First-principles data

At the r2SCAN level, tetragonal Ga$_3$PdSc$_4$(110) surface in No. 123 (9.4 Å thick) shows a WF of 3.9 eV.
At the LDA level, tetragonal Cu$_2$NiRh(100) surface in No. 119 (3.6 Å thick) (remark: doubtful) shows a WF of 5.2 eV.
At the r2SCAN level, hexagonal Ga$_3$Ba(10-11) surface in No. 194 (10.9 Å thick) shows a WF of 3.5 eV.
According to PBEsol, tetragonal AlIn$_8$(100) surface in No. 139 (10.1 Å thick) has a WF of 3.8 eV.